ligand-exchange equilibrium [Pt(OH)$_4$(H$_2$O)$_2$] + C$_2$H$_3$N$_3$ ⇌ [Pt(C$_2$H$_3$N$_3$)(OH)$_4$(H$_2$O)] + H$_2$O in water, ligand, in any protonation state: 1,2,4-triazole by PBE0-D3(BJ)/SMD//B3LYP-D4 with 12 explicit outer waters (remark: not checked against measurements, and ωB97M-V/SMD's mean absolute error on binding constants is 2.5 log units) => log10 of the equilibrium constant at 25 °C 8.2
SiH2I adsorbed on Ni-terminated δ-Ni2Si(100) (axes b < a < c) precovered with 22.9 Ni per nm², 1.05 nm² of surface per periodic cell by rev-vdW-DF2 (remark: an adsorbed state may be short-lived) => net Bader charge on the adsorbate 0.21 e, work function change on adsorption -0.26 eV, highest harmonic wavenumber of the adsorbate 2099 cm-1
bixbyite In$_2$O$_3$ exposing an adsorbate-free (111) plane, Mo atom (bonded to 2 O and 2 Cl, and to O of the surface) of intact adsorbed MoO2Cl2, coverage 0.56 × 10¹⁴ cm⁻² by r2SCAN on r2SCAN+rVV10 geometries (remark: at best metastable, as a reacted form is lower; less sure, as electrons probably drifted into a level that the hole pulls down) => Bader charge of Mo (with the core hole, counting its charge) 2.18 e, adsorbate's gain of Bader electrons with the core hole (which overstates the charge transfer) 0.60
amorphous In-Ga-Zn oxide (In:Ga:Zn = 1:3:6), O atom (bonded to 1 In, 1 Ga and 2 Zn; 3.52 Å from the defect) at interstitial H (charge -1; as a hydroxyl; nearest metals Ga at 2.3 Å, Zn at 2.3 Å, Zn at 2.6 Å, Zn at 2.7 Å and Zn at 2.8 Å) by DFT-r2SCAN (remark: not checked against measurements; a learned potential made the glass; metals trap two of the electrons, and in HSE06 such forms are almost never as stable as charge +1; without the cell's charged background, about 0.2 eV higher per unit of positive charge; with the core hole its sign may differ) => initial-state O 1s binding-energy shift (relative to its element's mean in the defect-free film) 0.91 eV, initial-state O 1s binding-energy shift (relative to the same atom without the defect) 0.23 eV
a-SiBCN containing 8 at.% H (Si$_{28}$B$_{24}$N$_{54}$C$_8$H$_{10}$ cell), one Xe atom, at the bottleneck in one periodic cell, closest contact 2.35 Å between Xe of the gas and H of the glass, opening centred 1.73 Å from the nearest atom of the undisturbed structure by rev-vdW-DF2 on r2SCAN+rVV10 geometries (remark: not checked against measurements; the glass is a bond-switching model; bonds of the glass change; what the saddle joins is unconfirmed; a structure isn't fully relaxed; the barrier is only a lower bound for its path; one of the path's saddles is unconfirmed, so the barrier may be too low; counted from a lower form of the glass) => barrier to diffusion (highest point of the easiest path through the glass, relative to the lowest site) 6.20 eV
interstitial O near the interface of amorphous Al2O3 on amorphous InGaZnO4, 4.4 Å into the amorphous InGaZnO4 from interface 1, bonded to 2 O at charge +2, bonded to 2 Ga + 1 Zn at charge -2 by DFT-r2SCAN (remark: one site in one model; the glass itself may hold the carrier; includes a wider rearrangement of the stack; the defect moves or rebonds away from this site; not converged with the cell's size; the same calculation in HSE06 missed its lab check) => transition level above valence band of amorphous InGaZnO4 (0/-2) 0.79 eV
amorphous GeSe, one He atom, at one cell's bottleneck, in a ring of 11 Ge and 8 Se atoms, centred 2.29 Å from the nearest atom of the undisturbed glass, closest contact He to Ge 2.53 Å by r2SCAN+rVV10 (remark: not checked against measurements; a learned potential made the glass) => barrier to permeation (highest point of the easiest path through the glass, relative to the free gas) 0.74 eV, barrier to diffusion (highest point of the easiest path through the glass, relative to the lowest site) 0.67 eV, zero-point correction to the barrier to permeation 0.05 eV
Ga$_2$O$_3$ (amorphous), Ga atom (bonded to 5 O; 2.29 Å from the defect) at an O vacancy (charge 0; the missing O was bonded to 4 Ga; nearest metals Ga at 2.0 Å, Ga at 2.1 Å, Ga at 2.3 Å, Ga at 2.3 Å and Ga at 3.1 Å) by LAK on r2SCAN geometries (remark: such values missed their lab check; a learned potential made the glass) => quadrupole coupling C_Q of ⁷¹Ga -19.6 MHz
α-cristobalite SiO2(101) with 4.9 single silanols per nm², reaction O-SiH2(NHtBu)* + H2O2 → O-SiH(NHtBu)(OH)* + H2O (oxidant's insertion; following O-H* + SiH2(NHtBu)2 → O-SiH2(NHtBu)* + tBuNH2; the grafted Si is bonded to one O of the surface), 1.63 nm² cell by r2SCAN+rVV10 => highest occupied level of the slab (after the step, with any gaseous product gone, relative to vacuum) -6.58 eV, lowest unoccupied level of the slab (after the step, with any gaseous product gone, relative to vacuum) -1.20 eV, change in the cell's outward dipole (after the step, with any gaseous product gone, from the surface before the step) -0.03 e Å
(111) surface of silicon with one H atop every top-layer Si atom, etch step (*Si)2SiI2 + I(g) → (*Si)SiI3 + *Si• (I• breaking the Si-Si back bond; once the site has reacted with 1 HI), simulation cell with a 1.15 nm² cross-section parallel to the surface by RPBE//r2SCAN+rVV10 (remark: not checked against measurements; without the halogen atom's spin-orbit coupling) => adsorption energy before reaction (negative if bound) -0.28 eV
amorphous In-Ga-Zn oxide (In:Ga:Zn = 5:1:6), O atom (neighbours Zn at 1.94 Å (which has 4 O), Zn at 1.94 Å (4 O), In at 2.14 Å (6 O); 3.61 Å from the defect) at an O vacancy (charge 0; the missing O was bonded to 1 In and 3 Zn; nearest metals In at 1.8 Å, Zn at 1.9 Å, Zn at 2.1 Å, Zn at 2.7 Å and Zn at 3.7 Å) by DFT-r2SCAN (remark: not checked against measurements; a learned potential made the glass; with the core hole its sign may differ) => initial-state O 1s binding-energy shift (relative to its element's mean in the defect-free film) -0.03 eV, initial-state O 1s binding-energy shift (relative to the same atom without the defect) -0.50 eV
second transition state in the aqueous oxidation of the Si-Si bond of Si(OH)$_3$-Si(SiH$_3$)$_3$ (a cluster model of silicon) by H$_2$O$_2$, 3 further explicit waters, etchant at 1 mol/L, multistep oxidation; at this point: Si-O forms, Si-Si breaks, O-O breaks and 2 H transfers by B3LYP-D4/C-PCM => Si-Si distance (bond to the leaving group) 2.463 Å, magnitude of the imaginary frequency 416 cm-1
(2×1)-reconstructed Si$_{0.5}$Ge$_{0.5}$(100) surface with each dimer atom terminated by one hydrogen atom, etch step (*Ge)2(*SiH)Ge• + CCl4(g) → (*Ge)2(*SiH)GeCl + CCl3(g) (the dangling bond taking Cl from CCl4), computational cell spanning 1.22 nm² in the surface plane by HSE06-D3(BJ)//r2SCAN+rVV10 with a ωB97M-V cluster correction (remark: r2SCAN+rVV10 missed its lab check on barriers; one random arrangement of the alloy; semilocal DFT tends to lower or remove radicals' barriers) => activation barrier (from the adsorbed state) 0.21 eV, transition-state energy (relative to the separated reactants) -0.09 eV, reverse barrier (from the adsorbed products) 1.01 eV, overall barrier (largest rise from any state to a later one, desorption included) 0.27 eV
amorphous InGaZnO$_4$ with 6.9 OH/nm², band of the symmetric Si-H stretch of SiH2 bonded to two O (one mode per cell) at the reacting site after the step O-SiH3* + H2O → O-SiH2(OH)* + H2 (earlier: SiH3(NiPr2) binds at O-H and loses NiPr2 as HNiPr2), cell covering 1.2 square nanometres by DFT-PBEsol (remark: one small patch, and a learned potential made the glass; the product may have lower forms) => mean length of the stretching bonds 1.510 Å
hydroxylated monoclinic HfO2(-111), with 2.3 terminal OH and 2.3 bridging OH per nm², reaction O-H* + SiBr4 → O-SiBr3* + HBr (first ligand exchange), 1.31 nm² cell by r2SCAN+rVV10 (remark: other bonds change too) => zero-point correction to the reaction energy (from the separated reactants to the separated products) -0.13 eV
TaB2 [P6/mmm], Be migration by the vacancy mechanism, on Ta's site, paired with a vacancy of Ta by RPBE on r2SCAN geometries (remark: not checked against measurements; activation energies built on it missed their lab check) => migration barrier (within the (001) plane) 5.06 eV, top of the highest hop in which the guest moves (above the lowest guest-vacancy pair) 5.06 eV
the reactant complex of the gas-phase ligand exchange Ta(CH3)3Cl2 + Ga(CH3)3 → Ta(CH3)4Cl + Ga(CH3)2Cl, singlet by ωB97M-V//ωB97X-D3(BJ) (remark: not checked against measurements) => enthalpy at 298 K relative to the separated reactants 11.6 kJ/mol
clean tungsten (110) surface, ordered monolayer of the carboxylic acid C12H22O2 (R-COOH → RCOO* + ½ H2, R = undec-10-enyl) by rev-vdW-DF2 (remark: not checked against measurements; a small difference, which magnifies errors; at one density or more, a carboxylate has bent over, and binds through its carbon too) => reaction energy per added molecule (on going from 3.54 to 4.04 per nm², negative if favourable) -2.1 eV, reaction energy per added molecule (on going from 4.04 to 4.72 per nm², negative if favourable) -3.3 eV
solid Os(C12H13)(C5Me5) (C12H13 has SMILES CC1(C)C=CC=C2C=CC=C[C-]21), molecular crystal, space group P21/c, 4 formula units per primitive cell, hypothetical packing copied from the Ru analogue by r2SCAN-D4//rev-vdW-DF2 (remark: the same calculation in rev-vdW-DF2 missed its lab check on differences between like compounds) => static sublimation energy (no vibrations) 103.2 kJ/mol, sublimation enthalpy at 298 K (estimated as the static energy minus 2RT) 98.2 kJ/mol, D4 dispersion part of the static sublimation energy 77.5 kJ/mol
bare Rh(111), surface Rh atom (bonded to 9 Rh, and to 2 C of the adsorbate; 0.2 Å above the adsorbate-free surface's top heavy atom) beside intact adsorbed Pt(MeCp)Me3, coverage 1.01 per nm² by r2SCAN on r2SCAN+rVV10 geometries (remark: partly dissociated, with a bond stretched by over 18%) => Bader charge of Rh (ground state) 0.07 e, Bader charge of Rh (with the core hole, counting its charge) -0.06 e
polar orthorhombic (Pca21) ZrO$_2$ with La on 3.12% of the cation sites and H on 1.56% of the anion sites, stress-free, one Zr$_{31}$LaO$_{63}$H SQS, most favourable unconstrained ferroelectric reversal path identified in a cell of 32 f.u. by HSE06 on r2SCAN+rVV10 geometries => calculated band gap (at the transition state) 5.55 eV
indium zinc oxide (amorphous, 1 In per 2 Zn), In atom (bonded to 5 O at 2.10 to 2.33 Å), pristine structure from quench run 5 by DFT-r2SCAN (remark: such values missed their lab check, which had only other elements; a learned potential made the glass) => quadrupole coupling C_Q of ¹¹⁵In -131 MHz, field-gradient asymmetry η 0.73
bare CoSi2(111), ending in a Si-Co-Si trilayer, Cl atom (in Cl2OW; bonded to W, and to Si and Co of the surface) of reacted WOCl4 (split into Cl2OW (on Co and Si), Cl (on Si) and Cl (on Co and Si)), coverage 0.91 per nm² by RPBE ΔSCF on r2SCAN+rVV10 geometries (remark: its lab check passed, but had no case like this; other products may be lower) => core-level Cl 2p3/2 binding energy (from the Fermi level, calibrated to one measured line) 199.16 eV
the second transition state in the aqueous cleavage of the Sn-O bond of SnF3-OSi(OH)3 (a cluster model of a silicate of Sn) by HCl, 3 further explicit waters, etchant at 1 mol/L, its parts already together, a path on which the metal first binds the new group; at this point: H transfer by ωB97M-V/SMD//B3LYP-D4 => Sn-O Wiberg bond order (bond to the leaving group) 0.40, intrinsic atomic orbital charge on the central Sn 1.95 e, intrinsic atomic orbital charge on the leaving O -0.95 e
HCOOH adsorbed on Ru(0001) precovered with 2.9 tmm per nm², 1.02 nm² cell, tmm: trimethylenemethane by RPBE//rev-vdW-DF2 (remark: the same calculation in rev-vdW-DF2 missed its lab check on clean surfaces) => adsorption energy (negative if bound) 1.06 eV, change in adsorption energy from the clean surface (positive if weaker) 1.24 eV
bare Mo(110) surface, surface Mo atom (bonded to 10 Mo, and to S of the adsorbate; level with the adsorbate-free surface's top heavy atom) beside intact adsorbed COS, coverage 0.89 × 10¹⁴ cm⁻² by r2SCAN+rVV10 (remark: partly dissociated, with a bond stretched by over 18%; at best metastable, as a reacted form is lower) => shortest bond length Mo-Mo 2.57 Å, longest bond length Mo-Mo 3.19 Å, bond length Mo-S (to the adsorbate) 2.43 Å
reaction Ir(C2H4)2(Cp)* → Ir(cyclo[CCHCHCHCH])(C2H4)2* + H* on Ir(100) by harmonic transition-state theory on RPBE//rev-vdW-DF2 => log10 of the forward rate constant in s⁻¹ (200 °C) 6.1, log10 of the forward rate constant in s⁻¹ (300 °C) 7.2, log10 of the forward rate constant in s⁻¹ (400 °C) 8.0, log10 of the reaction probability per collision from the gas (300 °C) -11.1
indium gallium oxide (amorphous, 2 In per 1 Ga), Ga atom (bonded to 4 O; 2.47 Å from the defect) at an O vacancy holding one H (charge +1; as H on metal; the missing O was bonded to 2 In and 2 Ga; nearest metals Ga at 1.8 Å, Ga at 2.6 Å, In at 2.7 Å, Ga at 3.5 Å and Ga at 3.5 Å) by DFT-r2SCAN (remark: not checked against measurements; a learned potential made the glass; includes a lasting rearrangement of the glass; without the cell's charged background, about 0.2 eV higher per unit of positive charge; with the core hole its sign may differ) => initial-state Ga 1s binding-energy shift (relative to its element's mean in the defect-free film) 0.43 eV, initial-state Ga 1s binding-energy shift (relative to the same atom without the defect) 0.14 eV
tetragonal Ru-Al compound Ru$_2$Al$_3$ [I4/mmm], vacancy-assisted Nb migration, begun from Nb on an Ru site and an Ru vacancy, lowest pair configuration with Nb relocated to an Al site by DFT-r2SCAN => Bader charge of Nb (at the transition state) 0.32 e, magnetic moment of Nb (at the transition state) 0.57 μB, relaxation volume (at the transition state) 12.3 Å³, shortest Nb-Al distance (at the transition state) 2.67 Å, shortest Nb-Ru distance (at the transition state) 2.70 Å
C_O with added F near the a-HfO$_2$/a-InGaZnO$_4$ interface, a-InGaZnO$_4$ side of interface 1, d = 0.9 Å by DFT-r2SCAN (remark: one site in one model; one charge is only metastable; the glass itself may hold the carrier; includes a wider rearrangement of the stack; an unsure charge correction; the same calculation in HSE06 missed its lab check) => transition level above valence band of amorphous InGaZnO4 (+5/+3) 2.21 eV
amorphous In-Ga-Zn oxide (In:Ga:Zn = 1:4:1), Zn atom (bonded to 5 O; 3.99 Å from the defect) at an O vacancy (charge 0; the missing O was bonded to 3 Ga and 1 Zn; nearest metals Ga at 1.4 Å, Ga at 1.8 Å, Ga at 2.4 Å, Zn at 2.5 Å and Ga at 3.7 Å) by LAK on r2SCAN geometries (remark: such values missed their lab check; a learned potential made the glass) => quadrupole coupling C_Q of ⁶⁷Zn 16.5 MHz
wz-ZnO with a cation-site Cd concentration of 25%, (0001) epitaxial film, +3% biaxial strain, alloy modeled by one Zn$_{36}$Cd$_{12}$O$_{48}$ SQS, polarization reversal of 48 formula units along the lowest path found without constraints by r2SCAN+rVV10 => volume per cation site (at the transition state) 25.71 Å³, c/a ratio (at the transition state) 1.485, calculated band gap (at the transition state) 0.84 eV